{"compound": "cubic Al₂Pt", "space_group": "Fm-3m", "system": "fluorite lattice, [100] tensile loading under constant 4 GPa hydrostatic confinement, all other strains free to relax, stress and strain as increments from the hydrostatic preload", "method": "GGA-PBEsol", "tensile stress (true) at 1% extension [GPa]": 0.98, "tensile stress (true) at 2.5% extension [GPa]": 2.28, "tensile stress (true) at 5% extension [GPa]": 4.35, "tensile stress (true) at 7.5% extension [GPa]": 6.21}